First-principles data

1. VNbC2 (space group P4/mmm): RPBE density of states within about 0.2 eV of the Fermi level 0.536 states/eV per atom, mean Fermi velocity 4.909 10⁵ m/s, shear modulus (Hill average) 198.2 GPa, Young's modulus (Hill average) 482.5 GPa, elastic constant C11 542.5 GPa, elastic constant C12 196.5 GPa
2. WMoSe2Te2 (space group P3m1), under uniaxial strain of -1.5% in the [11-20] direction: rev-vdW-DF2 mean transverse strain 0.280 %